Simulation summary

ωB97M-V//ωB97X-D3(BJ) predicts that the gas-phase dissociative ionization e⁻ + Zr(NMe2)4 → Zr(NMe2)3 + NMe2⁺ (rearranged) + 2 e⁻ (remark: not checked against measurements) has a minimum energy thermochemically required for the reaction at 0 K of 9.55 eV. CCSD(T)//ωB97X-D3(BJ) gives the formation of the PH3⁺/NbCl5⁻ ion pair in electron collisions with free NbCl5(PH3) molecules (remark: not checked against measurements) a minimum energy thermochemically required for the reaction at 0 K of 7.17 eV. CCSD(T)//ωB97X-D3(BJ) gives the gas-phase dissociative ionization e⁻ + HfCp(OH)2 → HfCp(OH) + OH⁺ + 2 e⁻ (remark: not checked against measurements) a minimum energy thermochemically required for the reaction at 0 K of 18.45 eV. B2GP-PLYP-D3(BJ)//ωB97X-D3(BJ) predicts that the gas-phase dissociative ionization e⁻ + WF5(NiPr2) → WF5⁺ + NiPr2 + 2 e⁻ (remark: not checked against measurements) has a minimum energy thermochemically required for the reaction at 0 K of 12.33 eV. ωB97M-V//ωB97X-D3(BJ) predicts that the gas-phase ion-pair formation e⁻ + CoCp(C4H6) → CoCp⁻ + 1,3-C4H6⁺ + e⁻ (ligand: butadiene) (remark: not checked against measurements; the double hybrid and the other functionals disagree; a structure keeps a stray imaginary mode) has a minimum energy thermochemically required for the reaction at 0 K of 10.25 eV. B2GP-PLYP-D3(BJ)//ωB97X-D3(BJ) gives the gas-phase dissociative ionization e⁻ + RhCp(NCMe) → RhCp⁺ + MeCN + 2 e⁻ (NCMe: acetonitrile) (remark: not checked against measurements) a minimum energy thermochemically required for the reaction at 0 K of 8.34 eV. r²SCAN-D4//ωB97X-D3(BJ) gives the gas-phase dissociative electron attachment e⁻ + TeMe(NEt2) → TeMe⁻ + NEt2 (remark: not checked against measurements) a minimum energy thermochemically required for the reaction at 0 K of -0.18 eV. CCSD(T)//ωB97X-D3(BJ) gives the gas-phase dissociative electron attachment e⁻ + HiPr-fmd → (CH3)2CHNHCHNC(CH3)2⁻ + H (parent molecule: N,N'-diisopropylformamidine) (remark: not checked against measurements) a minimum energy thermochemically required for the reaction at 0 K of 3.55 eV. PBE0-D3(BJ)//ωB97X-D3(BJ) gives the gas-phase dissociative electron attachment e⁻ + Co(CO)2(NO)(SMe2) → Co(CO)(NO)(SMe2)⁻ + CO (remark: not checked against measurements) a minimum energy thermochemically required for the reaction at 0 K of 0.72 eV. r²SCAN-D4//ωB97X-D3(BJ) gives the gas-phase dissociative electron attachment e⁻ + MnCp(CO)(PF3) → Mn(CO)(PF3) + Cp⁻ (remark: not checked against measurements; a ground state's spin is unsure) a minimum energy thermochemically required for the reaction at 0 K of 2.08 eV. PBE0-D3(BJ)//ωB97X-D3(BJ) gives the gas-phase dissociative electron attachment e⁻ + Mg(OH)(dmap) → Mg(dmap) + OH⁻ (dmap: 1-dimethylamino-2-propoxo) (remark: not checked against measurements) a minimum energy thermochemically required for the reaction at 0 K of 3.10 eV. ωB97M-V//ωB97X-D3(BJ) predicts that the Cr(CO)5⁺ + H2O + 2e⁻ channel in electron ionization of gas-phase Cr(CO)5(OH2) (remark: not checked against measurements; far from the other functionals; a ground state's spin is unsure) has a minimum energy thermochemically required for the reaction at 0 K of 8.17 eV. CCSD(T)//ωB97X-D3(BJ) gives the reaction HfCl3(NCO)(g) + e⁻ → HfCl2(NCO)(g) + Cl⁻(g) (remark: not checked against measurements) a minimum energy thermochemically required for the reaction at 0 K of 1.72 eV. CCSD(T)//ωB97X-D3(BJ) gives the gas-phase dissociative ionization e⁻ + TiCp(OMe) → TiCp⁺ + OCH3 + 2 e⁻ (remark: not checked against measurements) a minimum energy thermochemically required for the reaction at 0 K of 10.77 eV. PBE0-D3(BJ)//ωB97X-D3(BJ) gives the gas-phase dissociative electron attachment e⁻ + Co(CO)2(NO)(NMe3) → Co(CO)2(NO)⁻ + NMe3 (remark: not checked against measurements) a minimum energy thermochemically required for the reaction at 0 K of -0.67 eV. r²SCAN-D4//ωB97X-D3(BJ) gives gas-phase DEA to TeH(hmds) forming TeH⁻ + hmds (hmds: bis(trimethylsilyl)amido) (remark: not checked against measurements) a minimum energy thermochemically required for the reaction at 0 K of 0.07 eV. ωB97M-V//ωB97X-D3(BJ) gives the gas-phase ion-pair formation e⁻ + MnCp(C2Me2)(CO) → MnCp(C2Me2)⁻ + CO⁺ + e⁻ (C2Me2: 2-butyne) (remark: not checked against measurements; a ground state's spin is unsure) a minimum energy thermochemically required for the reaction at 0 K of 14.39 eV. CCSD(T)//ωB97X-D3(BJ) predicts that the gas-phase dissociative electron attachment e⁻ + Al(EtCp)Me2 → Al(EtCp)Me + CH3⁻ (remark: not checked against measurements) has a minimum energy thermochemically required for the reaction at 0 K of 3.24 eV. CCSD(T)//ωB97X-D3(BJ) gives the gas-phase reaction e + W(CO)3(NH3) → CO⁺ + W(CO)2(NH3) + 2e (remark: not checked against measurements) a minimum energy thermochemically required for the reaction at 0 K of 16.89 eV. r²SCAN-D4//ωB97X-D3(BJ) gives the gas-phase dissociative electron attachment e⁻ + MnCp(CO)2(OH2) → MnCp(CO)(OH2)⁻ (as loosely held pieces) + CO (remark: not checked against measurements; the double hybrid and the other functionals disagree) a minimum energy thermochemically required for the reaction at 0 K of 1.00 eV. CCSD(T)//ωB97X-D3(BJ) predicts that the gas-phase dissociative ionization e⁻ + ScH(iPr)2 → ScH(iPr)⁺ + iPr + 2 e⁻ (remark: not checked against measurements) has a minimum energy thermochemically required for the reaction at 0 K of 8.50 eV. CCSD(T)//ωB97X-D3(BJ) predicts that the gas-phase ion-pair formation e⁻ + BMe3(NMe3) → BMe2(NMe3)⁺ + CH3⁻ + e⁻ (remark: not checked against measurements) has a minimum energy thermochemically required for the reaction at 0 K of 8.22 eV. r²SCAN-D4//ωB97X-D3(BJ) predicts that the gas-phase dissociative electron attachment e⁻ + Ga(NH2)(NHtBu)2 → Ga(NH2)(NHtBu)⁻ + NHtBu (remark: not checked against measurements) has a minimum energy thermochemically required for the reaction at 0 K of 1.80 eV. r²SCAN-D4//ωB97X-D3(BJ) gives the gas-phase dissociative electron attachment e⁻ + Cu(OH)(iPr-amd) → Cu(OH) + iPr-amd⁻ (iPr-amd: N,N'-diisopropylacetamidinato) (remark: not checked against measurements) a minimum energy thermochemically required for the reaction at 0 K of 1.29 eV.